We ran r2SCAN for the defects, against the other code's G0W0 band edges on In2TiO5 (indium titanate) in Pnma, #62 and found that its p-type Fermi-level pinning energy relative to the G₀W₀ valence band maximum is 1.90 eV and its E_CBM(G0W0) − EF at the n-type doping limit is -0.80 eV.

We ran r2SCAN for the defects, against the other code's G0W0 band edges on orthorhombic perovskite lead zirconate in Pbam, #55 and found that its p-type Fermi-level pinning energy relative to the G₀W₀ valence band maximum is 1.17 eV.

We ran r2SCAN for the defects, against the other code's G0W0 band edges on zircon-type scandium arsenate in I4_1/amd, #141 and found that its p-type Fermi-level pinning energy relative to the G₀W₀ valence band maximum is 1.98 eV and its E_CBM(G0W0) − EF at the n-type doping limit is 1.36 eV.

We ran r2SCAN for the defects, against the other code's G0W0 band edges on Mg4Sb2O9 in P-3c1 and found that its p-type Fermi-level pinning energy relative to the G₀W₀ valence band maximum is 2.45 eV and its E_CBM(G0W0) − EF at the n-type doping limit is 0.43 eV.

We ran r2SCAN for the defects, against the other code's G0W0 band edges on Zn4CdTe5 in I-4, #82 and found that its p-type Fermi-level pinning energy relative to the G₀W₀ valence band maximum is 0.06 eV and its E_CBM(G0W0) − EF at the n-type doping limit is -0.14 eV.

When La3Ga5O12 in Ia-3d is calculated with r2SCAN for the defects, against the other code's G0W0 band edges, the p-type Fermi-level pinning energy relative to the G₀W₀ valence band maximum is 1.47 eV and the E_CBM(G0W0) − EF at the n-type doping limit is 0.14 eV.

We ran r2SCAN+rVV10 for the defects, against the other code's G0W0 band edges on GaBiTeO6 in P312, #149 and found that its p-type Fermi-level pinning energy relative to the G₀W₀ valence band maximum is 1.14 eV and its E_CBM(G0W0) − EF at the n-type doping limit is 1.20 eV.

We ran r2SCAN for the defects, against the other code's G0W0 band edges on Ga2Sr3As4 in C2/c, #15 and found that its p-type Fermi-level pinning energy relative to the G₀W₀ valence band maximum is -0.05 eV and its E_CBM(G0W0) − EF at the n-type doping limit is -0.08 eV.

We ran r2SCAN+rVV10 for the defects, against the other code's G0W0 band edges on CaSr4O5 in I4/m, #87 and found that its p-type Fermi-level pinning energy relative to the G₀W₀ valence band maximum is 0.74 eV and its E_CBM(G0W0) − EF at the n-type doping limit is 0.09 eV.

We ran r2SCAN for the defects, against the other code's G0W0 band edges on TaZn2N3 in Cmc2_1, #36 and found that its p-type Fermi-level pinning energy relative to the G₀W₀ valence band maximum is 1.49 eV and its E_CBM(G0W0) − EF at the n-type doping limit is 0.22 eV.

We ran r2SCAN for the defects, against the other code's G0W0 band edges on Y2O4 in C2/m, #12 and found that its p-type Fermi-level pinning energy relative to the G₀W₀ valence band maximum is 0.69 eV and its E_CBM(G0W0) − EF at the n-type doping limit is 3.22 eV.

When lakargiite (calcium zirconate) is calculated with r2SCAN for the defects, against the other code's G0W0 band edges, the p-type Fermi-level pinning energy relative to the G₀W₀ valence band maximum is 2.17 eV and the E_CBM(G0W0) − EF at the n-type doping limit is 0.44 eV.

We ran r2SCAN for the defects, against the other code's G0W0 band edges on Al9Mg4KSi9O36 in P1, #1 and found that its p-type Fermi-level pinning energy relative to the G₀W₀ valence band maximum is 3.69 eV and its E_CBM(G0W0) − EF at the n-type doping limit is 2.03 eV.

When La3NbO7 in Cmcm is calculated with r2SCAN for the defects, against the other code's G0W0 band edges, the p-type Fermi-level pinning energy relative to the G₀W₀ valence band maximum is 1.81 eV and the E_CBM(G0W0) − EF at the n-type doping limit is 0.25 eV.

We ran r2SCAN for the defects, against the other code's G0W0 band edges on BiLuSr2O6 in P2_1/c, #14 and found that its p-type Fermi-level pinning energy relative to the G₀W₀ valence band maximum is 1.52 eV and its E_CBM(G0W0) − EF at the n-type doping limit is 0.69 eV.

We ran r2SCAN for the defects, against the other code's G0W0 band edges on Ga(IO3)3 (gallium iodate) in P6_3, #173 and found that its p-type Fermi-level pinning energy relative to the G₀W₀ valence band maximum is 2.37 eV and its E_CBM(G0W0) − EF at the n-type doping limit is 1.62 eV.